DFT results

r²SCAN run on Sr2ScSbO6 (C2/m) finished: highest polar longitudinal optical phonon frequency = 765 cm-1
r²SCAN run on CuMg2AlSe4 (I-42m) finished: highest polar longitudinal optical phonon frequency = 379 cm-1
r²SCAN run on CsGeB3O7 (Pna2_1) finished: highest polar longitudinal optical phonon frequency = 1523 cm-1
r2SCAN+U and HSE06 run on CaV(CO3)2 (R-3) finished: highest polar longitudinal optical phonon frequency = 1571 cm-1
r2SCAN and r2SCAN+rVV10 run on Mo3Te2Se4 (P-6m2) finished: highest polar longitudinal optical phonon frequency = 347 cm-1
r2SCAN+U and HSE06 run on CoO (R-3m) finished: highest polar longitudinal optical phonon frequency = 581 cm-1 [lab value: CoO (rock-salt, Fm-3m): zone-centre LO phonon 520 cm⁻¹ (neutron scattering)]
r2SCAN+U and HSE06 run on Mo(PO4)F (C2/m) finished: highest polar longitudinal optical phonon frequency = 1238 cm-1
r²SCAN run on InHf3F15 (R-3c) finished: highest polar longitudinal optical phonon frequency = 615 cm-1
r2SCAN and HSE06 run on Ca6RuN5 (Cmcm) finished: highest polar longitudinal optical phonon frequency = 789 cm-1
r²SCAN run on Ba3MgSi2O8 (P-3) finished: highest polar longitudinal optical phonon frequency = 1044 cm-1
r²SCAN run on YBiO4 (P2/c) finished: highest polar longitudinal optical phonon frequency = 644 cm-1
r²SCAN run on Ca(HSeO3)2·H2O (P-1) finished: highest polar longitudinal optical phonon frequency = 3493 cm-1
r²SCAN run on Na2Cd(PO4)F (Pnma) finished: highest polar longitudinal optical phonon frequency = 1126 cm-1
r2SCAN+U+rVV10 and HSE06 run on VOBr (Pmmn) finished: highest polar longitudinal optical phonon frequency = 713 cm-1
r²SCAN run on sodalite-type Mg4P6N12S finished: highest polar longitudinal optical phonon frequency = 1176 cm-1
r2SCAN and r2SCAN+rVV10 run on Al2Te5 (I4/m) finished: highest polar longitudinal optical phonon frequency = 335 cm-1
r2SCAN+U and HSE06 run on TlFeO3 (Pnma) finished: highest polar longitudinal optical phonon frequency = 618 cm-1
r2SCAN and r2SCAN+rVV10 run on Sr6TeSe5 (C2/m) finished: highest polar longitudinal optical phonon frequency = 201 cm-1
r²SCAN run on Rb2In2B2P4O16(OH)2 (P-1) finished: highest polar longitudinal optical phonon frequency = 3675 cm-1
r2SCAN and r2SCAN+rVV10 run on NaInBr4 (P2_12_12_1) finished: highest polar longitudinal optical phonon frequency = 249 cm-1
r²SCAN run on ZrSnO4 (Cmmm) finished: highest polar longitudinal optical phonon frequency = 751 cm-1
r²SCAN run on ordered Ga0.75Al0.25N (P-43m) finished: highest polar longitudinal optical phonon frequency = 792 cm-1
r2SCAN+U and HSE06 run on BaCo(SO4)2 (P-1) finished: highest polar longitudinal optical phonon frequency = 1276 cm-1
r2SCAN+U and HSE06 run on Cu2GaCrO4 (P-3m1) finished: highest polar longitudinal optical phonon frequency = 771 cm-1
r²SCAN run on taaffeite (Mg3BeAl8O16) finished: highest polar longitudinal optical phonon frequency = 986 cm-1
r²SCAN run on ZnBe3Te4 (P-43m) finished: highest polar longitudinal optical phonon frequency = 498 cm-1
r2SCAN and r2SCAN+rVV10 run on Zn2GeTe4 (I-42m) finished: highest polar longitudinal optical phonon frequency = 233 cm-1
r²SCAN run on AgAsO3 (C2/m) finished: highest polar longitudinal optical phonon frequency = 735 cm-1
r2SCAN and r2SCAN+rVV10 run on Bi2Ge2Te5 (R3m) finished: highest polar longitudinal optical phonon frequency = 182 cm-1
r²SCAN run on La3WO6Cl3 (P63/m) finished: highest polar longitudinal optical phonon frequency = 657 cm-1
r²SCAN run on ZnGa2O4 (Imma) finished: highest polar longitudinal optical phonon frequency = 722 cm-1
r²SCAN run on Li3NbO4 (I-43m) finished: highest polar longitudinal optical phonon frequency = 830 cm-1